Crystal  System  Theory  Remark  Result
bare Cu(111)  one impact of a neutral 50 eV Ar atom, incident at 75° from the normal, on a line that passes 1.76 Å from Cu at the top and 1.16 Å from Cu at the top, slab at 0 K  r2SCAN molecular dynamics  one trajectory, not a mean  kinetic energy of the atoms remaining in or on the target in the last MD frame (208 fs) 0.60 eV; net potential energy gained by the end of the 208 fs simulation 0.61 eV; heat carried away to the surrounding material via damping during the entire 208 fs simulation 0.43 eV
β-Si3N4(0001) with Si–H and NH densities of 6.0 and 6.0 nm⁻²  one impact of a neutral 25 eV Ar atom, incident along the normal, on a line that passes 0.10 Å from H 0.6 Å above the top and 0.53 Å from N 0.2 Å below the top, slab at 0 K  r2SCAN molecular dynamics  one trajectory, not a mean  kinetic energy of the atoms remaining in or on the target in the last MD frame (290 fs) 3.64 eV; net potential energy gained by the end of the 290 fs simulation 5.16 eV; heat carried away to the surrounding material via damping during the entire 290 fs simulation 12.21 eV
Mo(110) surface with θ_O = 0.5 ML in threefold hollow sites and (2×1) order  one impact of a neutral 50 eV Ar atom, incident along the normal, aimed at a point 0.1 Å from the highest Mo atom, on a line that passes 1.77 Å from O 1.1 Å above the top and 1.78 Å from O 1.1 Å above the top, slab at 0 K  r2SCAN molecular dynamics  one trajectory, not a mean  kinetic energy of the atoms remaining in or on the target in the last MD frame (457 fs) 7.61 eV; net potential energy gained by the end of the 457 fs simulation 12.39 eV; heat carried away to the surrounding material via damping during the entire 457 fs simulation 16.14 eV